alpha-GeTe in R3m, interstitial Mn by r2SCAN+rVV10 with HSE06 band edges (remark: further charges may be stable) -> (2+/+) thermodynamic transition level above the valence band edge 0.32 eV, (2+/+) thermodynamic transition level below the conduction band edge 0.40 eV
Si-I, chlorine interstitial defect by HSE -> (+/0) thermodynamic transition level above the valence band edge 1.07 eV, (+/0) thermodynamic transition level below the conduction band edge 0.07 eV
normal spinel Mg2O4Ti in Fd-3m, #227, vacancy on the magnesium sublattice by r2SCAN with HSE06 band edges -> (-/2-) thermodynamic transition level above the valence band edge 1.92 eV, (-/2-) thermodynamic transition level below the conduction band edge 4.38 eV
TeSe5 in C2, Cl on Se's site, site 4c at 0.11 0.62 0.82 by HSE -> (+/0) thermodynamic transition level above the valence band edge 0.63 eV, (+/0) thermodynamic transition level below the conduction band edge 0.75 eV, (0/-) thermodynamic transition level above the valence band edge 1.11 eV, (0/-) thermodynamic transition level below the conduction band edge 0.27 eV
Rb2Cu2TiS4 (rubidium copper titanium sulfide) in P42/mcm, #132, nitrogen atom occupying a sulfur lattice site by DD-RSH-CAM -> (0/-) thermodynamic transition level above the valence band edge 1.78 eV, (0/-) thermodynamic transition level below the conduction band edge 1.81 eV
SrLaGaO4 (strontium lanthanum gallium oxide) in I4mm, #107, silicon atom occupying a gallium lattice site by r2SCAN with HSE06 band edges (remark: further charges may be stable) -> (+/0) thermodynamic transition level above the valence band edge 4.77 eV, (+/0) thermodynamic transition level below the conduction band edge 0.01 eV
MgCuAs (magnesium copper arsenide) in P4/nmm, #129, carbon atom occupying an arsenic lattice site by r2SCAN with HSE06 band edges -> (0/-) thermodynamic transition level above the valence band edge 0.01 eV, (0/-) thermodynamic transition level below the conduction band edge 0.22 eV
ordered Mg0.75Zn0.25O in Pmmm, #47, oxygen interstitial by HSE -> (0/2-) thermodynamic transition level above the valence band edge 3.96 eV, (0/2-) thermodynamic transition level below the conduction band edge 0.91 eV